DFT results

the reaction Hf(NH3)F4* → Hf(NH3)F3* + F* on Hf/N-terminated HfN(100) | RPBE//rev-vdW-DF2 | activation barrier relative to the adsorbed reactant 1.25 eV
dissociation of adsorbed Si2H6 into adsorbed SiH3SiH2 and H on Cl-precovered Mo(321) (7.2 Cl atoms per nm²), surface cell area 1.11 nm² | optB88-vdW//rev-vdW-DF2 (remark: the same calculation in rev-vdW-DF2 missed its lab check on clean surfaces' barriers; the layer rearranges into a higher form than its reference, and a lower one may exist; an adsorbed state may be short-lived; it may split as it lands) | activation barrier relative to the adsorbed reactant 0.12 eV
Mo(NH)(PF3)* dissociation to Mo(PF3)* + NH* on β-Mo2N(001) (Mo/N termination) | rev-vdW-DF2 (remark: this method missed its lab check; close to its periodic image, so may depend on the cell's size; only an estimate, as no saddle converged; the top lies below the separated reactants or products) | activation barrier relative to the adsorbed reactant 0.24 eV
RuO4* dissociation into RuO3* and O* on Al-terminated RuAl(100) with 16.7 preadsorbed H atoms per nm², surface cell area 1.07 nm² | r2SCAN+rVV10//rev-vdW-DF2 (remark: the same calculation in rev-vdW-DF2 missed its lab check on clean surfaces' barriers; the surface itself rearranges; the layer rearranges into a higher form than its reference, and a lower one may exist; the saddle has no imaginary mode on a rigid slab) | activation barrier relative to the adsorbed reactant 1.02 eV
AlHI* → AlH* + I* over the clean Al-terminated D023-ZrAl3(110) surface | r2SCAN+rVV10//rev-vdW-DF2 (remark: the same calculation in rev-vdW-DF2 missed its lab check) | activation barrier relative to the adsorbed reactant 0.08 eV
dissociation of adsorbed BH3 into adsorbed BH2 and H on O-precovered Ru(0001) (11.8 O atoms per nm²), surface cell area 1.02 nm² | rev-vdW-DF2 (remark: this method missed its lab check on clean surfaces' barriers) | activation barrier relative to the adsorbed reactant 0.15 eV | reverse E_a relative to isolated adsorbed products 0.21 eV | transition-state destabilization relative to the clean surface, both energies referenced to the gas (positive = less stable) 1.38 eV
the reaction HCOOH* → CHOH* + O* on Rh(111) precovered with 1.9 (MeCp) per nm², 1.57 nm² cell | optB88-vdW//rev-vdW-DF2 (remark: the same calculation in rev-vdW-DF2 missed its lab check on clean surfaces' barriers) | activation barrier relative to the adsorbed reactant 0.93 eV | reverse E_a relative to isolated adsorbed products 0.80 eV | transition-state energy relative to the gas-phase reactant 0.23 eV
SiHCl3* → SiHCl2* + Cl* on Ni/Si-terminated NiSi(111) with 1.7 preadsorbed CH2CHCH2 per nm², surface cell area 1.16 nm² | rev-vdW-DF2 (remark: this method missed its lab check on clean surfaces' barriers; the saddle is mainly another motion than the bond's breaking) | activation barrier relative to the adsorbed reactant 0.19 eV | reverse E_a relative to isolated adsorbed products 1.68 eV | transition-state destabilization relative to the clean surface, both energies referenced to the gas (positive = less stable) -0.51 eV